DFT results

At the MACE-MPA-0 (machine-learned potential) level, trigonal Cd₂S₃Sn in P3̄m1 shows a shear modulus (Hill average) of 24.77 GPa, a Young's modulus (Hill average) of 66.19 GPa, an elastic constant C11 of 94.67 GPa, an elastic constant C12 of 50.03 GPa, an elastic constant C13 of 54.01 GPa and an elastic constant C33 of 101.1 GPa.
According to MACE-MPA-0 (machine-learned potential), Pt3AuSi6 in R-3m has a shear modulus (Hill average) of 22.04 GPa, a Young's modulus (Hill average) of 62.54 GPa, an elastic constant C11 of 146.0 GPa, an elastic constant C12 of 112.9 GPa, an elastic constant C13 of 102.7 GPa and an elastic constant C33 of 252.7 GPa.
At the PET-OMAD-S (machine-learned potential) level, orthorhombic AgCaScTe₃ in Cmcm shows a shear modulus (Hill average) of 13.41 GPa, a Young's modulus (Hill average) of 36.37 GPa, a Poisson's ratio (Hill average) of 0.356, a longitudinal speed of sound in a polycrystal of 3.169 km/s, a transverse speed of sound in a polycrystal of 1.497 km/s and an elastic Debye temperature of 167.9 K.
At the MACE-MPA-0 (machine-learned potential) level, tetragonal Ag₈BiCa₂Sb in P4̄m2 shows a shear modulus (Hill average) of 18.82 GPa, a Young's modulus (Hill average) of 50.76 GPa, an elastic constant C11 of 83.24 GPa, an elastic constant C12 of 38.48 GPa, an elastic constant C13 of 45.76 GPa and an elastic constant C33 of 75.73 GPa.
At the PET-OMat-S (machine-learned potential) level, AgMn2GaSe4 in I-42m (remark: not the ground state) shows a shear modulus (Hill average) of 15.65 GPa, a Young's modulus (Hill average) of 42.48 GPa, an elastic constant C11 of 63.86 GPa, an elastic constant C12 of 44.30 GPa, an elastic constant C13 of 43.26 GPa and an elastic constant C33 of 58.69 GPa.
At the SevenNet-0 (machine-learned potential) level, BaLa2PdO5 in P4/mbm shows a shear modulus (Hill average) of 43.00 GPa, a Young's modulus (Hill average) of 114.0 GPa, an elastic constant C11 of 160.2 GPa, an elastic constant C12 of 83.94 GPa, an elastic constant C13 of 73.02 GPa and an elastic constant C33 of 200.2 GPa.
At the PET-OMat-S (machine-learned potential) level, monoclinic Ag₂AuIn₄ in C2/m shows a shear modulus (Hill average) of 11.05 GPa, a Young's modulus (Hill average) of 30.50 GPa, a Poisson's ratio (Hill average) of 0.380, a longitudinal speed of sound in a polycrystal of 2.586 km/s, a transverse speed of sound in a polycrystal of 1.137 km/s and an elastic Debye temperature of 132.1 K.
According to PET-OMat-S (machine-learned potential), TaMnPd6 in P4/mmm has a shear modulus (Hill average) of 80.27 GPa, a Young's modulus (Hill average) of 207.6 GPa, an elastic constant C11 of 250.3 GPa, an elastic constant C12 of 128.3 GPa, an elastic constant C13 of 130.0 GPa and an elastic constant C33 of 227.8 GPa.
At the GGA-PBEsol level, tetragonal Li₂RbTe₂Tl in P4mm (lattice fixed to that of CsRbLi₂Te₂) shows a shear modulus (Hill average) of 5.90 GPa, a Young's modulus (Hill average) of 14.93 GPa, an elastic constant C11 of 30.71 GPa, an elastic constant C12 of 2.03 GPa and an elastic constant C13 of 5.45 GPa.
At the MACE-MPA-0 (machine-learned potential) level, tetragonal FeMnV in P4/nmm shows a shear modulus (Hill average) of 85.27 GPa, a Young's modulus (Hill average) of 221.8 GPa, an elastic constant C11 of 290.1 GPa, an elastic constant C12 of 131.5 GPa, an elastic constant C13 of 130.5 GPa and an elastic constant C33 of 300.8 GPa.
At the SevenNet-l3i5 (machine-learned potential) level, hexagonal KS₂Sc in P6₃/mmc shows a shear modulus (Hill average) of 29.33 GPa, a Young's modulus (Hill average) of 74.15 GPa, an elastic constant C11 of 92.69 GPa, an elastic constant C12 of 32.85 GPa, an elastic constant C13 of 30.49 GPa and an elastic constant C33 of 98.08 GPa.
According to GFN1-xTB (tight binding), cubic ordered GaAs₀.₇₅P₀.₂₅ in P4̄3m has a shear modulus (Hill average) of 28.94 GPa, a Young's modulus (Hill average) of 74.86 GPa, an elastic constant C11 of 88.62 GPa, an elastic constant C12 of 46.22 GPa, an elastic constant C44 of 35.65 GPa and a Poisson's ratio (Hill average) of 0.293.
According to PET-MAD-S 1.6 (machine-learned potential), tetragonal AgBa₂F₂LiTe₂ in P4̄m2 (lattice fixed to that of LiAgPb₂Te₂F₂) has a shear modulus (Hill average) of 28.32 GPa, a Young's modulus (Hill average) of 74.12 GPa, an elastic constant C11 of 114.4 GPa, an elastic constant C12 of 43.04 GPa, an elastic constant C13 of 52.50 GPa and an elastic constant C33 of 70.39 GPa.
According to r²SCAN, trigonal BiHInK in P3m1 has a shear modulus (Hill average) of 13.37 GPa, a Young's modulus (Hill average) of 32.96 GPa, an elastic constant C11 of 57.09 GPa, an elastic constant C12 of 18.65 GPa and an elastic constant C13 of 10.16 GPa.
According to DFT-LDA, trigonal HfI₆Ru in P3̄1m has a shear modulus (Hill average) of 12.43 GPa, a Young's modulus (Hill average) of 30.86 GPa, an elastic constant C11 of 32.60 GPa, an elastic constant C12 of 8.42 GPa and an elastic constant C13 of 12.23 GPa.
According to MACE-MPA-0 (machine-learned potential), monoclinic Al₅InN₅Sb in Cm has a shear modulus (Hill average) of 30.69 GPa, a Young's modulus (Hill average) of 81.62 GPa, a Poisson's ratio (Hill average) of 0.330, a longitudinal speed of sound in a polycrystal of 5.393 km/s, a transverse speed of sound in a polycrystal of 2.718 km/s and an elastic Debye temperature of 370.3 K.